| compound | space group | system | method | result | lab value |
|---|---|---|---|---|---|
| Mg2Zn2S3Te | R3m | (0001) biaxial strain, ε∥ = +1.5%, ε⊥ = 0 | PBEsol | lowest optical phonon at the zone centre (negative if imaginary) 31.86 cm⁻¹ | - |
| ScMnCo4 | F-43m | - | r2SCAN | formation energy -0.27 eV/atom | - |
| LaPtSi3 | Fmm2 | - | HSE06 | density of states within about 0.4 eV of the Fermi level 0.230 states/eV per atom | - |
| Mg2SiO4 | Fd-3m | - | PET-MAD-S 1.6 (machine-learned potential) | mean lattice thermal conductivity at 300 K 29.21 W/(m K); mean lattice thermal conductivity at 300 K with a single isotope of each element 30.08 W/(m K) | Mg2SiO4 (forsterite, Pnma): thermal conductivity 3 W/(m K) (ceramic, 298 K) |